Simulation summary

crystal	space group	case	functional	remark	result
α-Li₃BN₂	-	substitutional germanium on the boron site (Ge_{B}), 1 of 4 replaced	vdW-DF	doubtful	net spin moment of the cell 0.406 μB; largest spin moment on one atom 0.106 μB
rhombohedral GeSb₂Se₄	R3m, rhombohedral	nanosheet, 1 layer thick	LDA (VWN)	doubtful: the gap is so narrow that the bands may be crossed or inverted	calculated band gap 0.03 eV